Computed values

1. ScAl3 (Pm-3m), free-standing (110) nanofilm (thickness 1.3 nm), 9-atomic-layer slab, Al termination on both surfaces, ordered F overlayer adsorbed on the upper one at a coverage of 4.2 atoms/nm²: RPBE on rescaled r2SCAN geometries (remark: not checked against measurements) energy of adsorption per fluorine atom from 1/2 F2, negative when bound, neglecting zero-point vibrations -4.24 eV
2. Mo (Im-3m), free-standing (110) nanofilm (thickness 2.9 nm), 13-atomic-layer slab, ordered F adsorption on the top side at a coverage of 7.1 × 10¹⁴ atoms/cm²: RPBE on rescaled r2SCAN geometries (remark: not checked against measurements) energy of adsorption per fluorine atom from 1/2 F2, negative when bound, neglecting zero-point vibrations -3.80 eV